Computed values

Ca1 Cu2 Si2 in I4/mmm by PBEsol + Boltzmann transport (remark: the same calculation in r2SCAN missed its lab check) -> electron-phonon resistivity at 295 K along [100] 9.40 μΩ cm, ρc(295 K), phonon-limited 6.59 μΩ cm, phonon-limited electrical resistivity at 295 K, averaged over directions 8.23 μΩ cm
Si(100)-(2×1), with one F on each dimer atom, etch step F2(g) → F (on a further Ge and a further Si) + F (on a further Si), with the surface's Ge-Si parted (the first reaction of F2 near the Si-Ge back bond of (*Ge)SiF3; once the site has reacted with 2 F2; Ge in place of three of the site's Si neighbours), 1.18 nm² cell by r2SCAN+rVV10 (remark: this method missed its lab check on barriers; a lower path may exist; another bond may react more easily; the saddle may be that of another motion) -> activation energy from the adsorbed state 0.12 eV, TS energy relative to separated reactants -0.05 eV, activation energy of the reverse reaction 5.95 eV, overall barrier (largest rise from any state to a later one) 0.12 eV
H-covered Ge(001)-2×1, with its top layer of Si, band of the bend of SiH bonded to two Ge (mixed with the bend of H bonded to two Si; the lower in wavenumber of 2 such; one mode per cell) at the reacting site after the step H* + H* → H2(g) (with both atoms from the first of two neighbouring top atoms that aren't dimerised (SiH-H and SiH-H); each site atom also has an outer H), 2.6 nm² cell by GGA-PBEsol (remark: not checked against measurements; the product may have lower forms) -> infrared band strength per cell for out-of-plane polarisation 0.0 km/mol
gas-phase dissociative ionization e⁻ + Si(SiMe3)Cl3 → SiCl3 + SiMe3⁺ + 2 e⁻ by B2GP-PLYP-D3(BJ)//ωB97X-D3(BJ) (remark: not checked against measurements) -> 0 K thermochemical threshold energy 9.74 eV
one Sb atom on suspended single-layer 1H-WS₂ with two adjacent S2 double vacancies, each an empty column, at its adsorption site by r2SCAN+rVV10 -> net Bader charge of Sb 0.13 e, Hirshfeld spin population of Sb, N↑ − N↓ 0.28 μ_B, net spin magnetization 1 μ_B, r_min(Sb–W) 2.72 Å
O vacancy in amorphous In–Ga–Zn–O with a cation ratio In:Ga:Zn of 3:2:1, mean over samples, Fermi level at the conduction band minimum, against ½O₂ by HSE (remark: a learned potential made the glass; not checked against measurements) -> E_f at the most stable site (q = +2) 1.93 eV, E_f at the most stable site (q = 0) 2.31 eV
a-InGaZnO (In:Ga:Zn = 2:2:1) with one O atom replaced by F, charge state +1, F⁻ ion bound to one Ga at 1.88 Å and one In at 2.31 Å by r²SCAN (remark: a learned potential made the glass) -> maximum harmonic wavenumber ν̃_max of the defect atoms, host held fixed 420 cm⁻¹, Bader partial charge on that fluorine -0.79 e
clean Mo(110) surface versus an a-SiO₂ surface with 4.1 OH groups per nm², initial uptake of bis(tert-butylimido)bis(dimethylamido)molybdenum after the inhibitor acetylacetone (enol) (100 Pa; a layer with a one-molecule gap in each cell wherever it stays), precursor gas at 10 Pa by transition-state theory on r2SCAN+rVV10 (no better than guessing on published processes) (remark: this method missed its lab check on sticking probabilities; first steps on ideal surfaces, not a film's selectivity; one patch of a glass that a learned potential made; the slab has a lower form; this approach missed its lab check on selectivity; uptake on Mo(110) may be too low; uptake on SiO2 may be too high) -> lg of the substrate-to-substrate uptake rate ratio, Mo(110) divided by SiO₂, T = 150 °C -19.9, lg of the substrate-to-substrate uptake rate ratio, Mo(110) divided by SiO₂, T = 250 °C -18.3
a stack of amorphous Ta2O5 between TiN(001) electrodes, interface 1 by GGA-PBEsol (remark: one small model of the interface; the same calculation in HSE06 failed its lab check) -> electron Schottky barrier height at the metal/oxide interface 0.34 eV
Br₂(ads) on TiN(111) with NH termination, one NH on every next nitrogen lattice site, coverage 1.08 per nm², reacted: split into Br (on Ti) and Br (unbound), 1 Br-Br bond opened by RPBE (remark: not checked against measurements; an idealized termination) -> reactive adsorption energy from the gas (negative if exothermic) -1.88 eV
gaseous (di-sec-butylamino)silane (SiH3(NsBu2)), C atom (bonded to H, N and 2 C; one of 2 alike), isolated molecule by r2SCAN on r2SCAN+rVV10 geometries -> ground-state QTAIM charge of C 0.42 e, Bader atomic charge q(C) in the core-hole final state, hole charge counted -0.70 e
Ag3 cluster adsorbed on the clean (1̄11) surface of monoclinic HfO₂, lowest-energy flat-lying configuration by r2SCAN+rVV10 -> minimum Ag-Ag interatomic distance in the cluster 2.67 Å, shortest bond length to surface O 2.33 Å, cluster charge by Bader (QTAIM) partitioning 0.11 e, net spin magnetization of the cluster by Hirshfeld partitioning 0.5 μ_B, cluster–substrate binding energy excluding the relaxation of the detached cluster (positive = bound) 2.56 eV
a-InZnO (In:Zn = 1:2), O atom (neighbours Zn at 2.04 Å (which has 4 O), In at 2.13 Å (4 O), In at 2.22 Å (6 O), In at 2.31 Å (6 O); 2.98 Å from the defect) at an O vacancy (charge +1; the missing O was bonded to 4 In; nearest metals In at 1.9 Å, In at 2.1 Å, In at 2.5 Å, Zn at 2.9 Å and In at 2.9 Å) by HSE06 on r2SCAN geometries (remark: not checked against measurements; a learned potential made the glass; it may ionize in a larger cell; this form is never the stable one in HSE06) -> Fermi contact coupling A_iso of ¹⁷O -67.2 MHz, ¹⁷O hyperfine tensor eigenvalue closest to zero -53.5 MHz, principal ¹⁷O HFCC (middle in magnitude) -54.2 MHz, largest-magnitude principal value of the ¹⁷O hyperfine tensor -93.9 MHz
polar orthorhombic (Pca21) HfO2 with Sr on 6.25% of the cation sites and compensating vacancies on 3.12% of the O sites, stress-free, one quasi-random Hf30Sr2O62 cell, lowest unconstrained path found for polarization reversal in 32 formula units by GGA-PBEsol (remark: not checked against measurements) -> polarization reversal barrier 24.9 meV per formula unit
methylated a-SiO₂ (SiOCH model) with 2.8 Si-CH₃ and 1.4 OH per nm², reaction BuNH2 → C4H10N* + H* (by N-H scission, opening one of the surface's Si-O bonds; BuNH2 = butylamine), 10 Pa gas pressure, 1.45 nm² cell by transition-state theory on rev-vdW-DF2//r2SCAN+rVV10 (remark: this method missed its lab check on sticking probabilities; a lower path may exist; one patch of a glass that a learned potential made; the slab may have a lower form; with estimated vibrations) -> log10 of the surface reaction rate constant relative to the adsorbed state, k in s⁻¹, T = 250 °C -2.1
a-InGaO (In:Ga = 1:2), O atom (bonded to 1 In and 2 Ga at 1.86 to 2.17 Å), melt-quench model no. 1, without defects by HSE06 on r2SCAN geometries (remark: such values missed their lab check; a learned potential made the glass) -> ¹⁷O quadrupolar coupling constant C_Q -4.56 MHz